Computed values

We ran LDA on a lead-on-gallium substitution in GaMgO4Sc in R3m (1/4 substitution) and found that its unit cell dimension a is 3.327 angstrom, its cell parameter along the c axis is 25.13 angstrom, its average distance from the dopant site to its 5 nearest neighbors is 2.154 angstrom and its per-atom volume change ΔV/V_0 is 4.979 %.